PBEsol run on Ru (P6₃/mmc), substitutional Sb solute on the Ru site at the core of a basal-slip ⟨a⟩ edge dislocation, 1/3⟨11-20⟩(0001) slip system, line direction ξ = ⟨1-100⟩, 1 defect per 9.3 Å of line length finished: distance from Sb to its nearest atom (at the core) = 2.56 Å, Löwdin charge of Sb (at the core) = 0.03 e, distance of its best site from the core's centre = 1.8 Å, excess Voronoi volume of its best site in the clean core = 8.9 %
RPBE run on Co (P6₃/mmc), substitutional Sb solute on the Co site at the core of a basal-slip ⟨a⟩ edge dislocation, 1/3⟨11-20⟩(0001) slip system, line direction ξ = ⟨1-100⟩, 1 defect per 8.7 Å of line length finished: distance from Sb to its nearest atom (in the bulk) = 2.60 Å, Löwdin charge of Sb (in the bulk) = -0.31 e, Hirshfeld moment of Sb (in the bulk) = 0.09 μB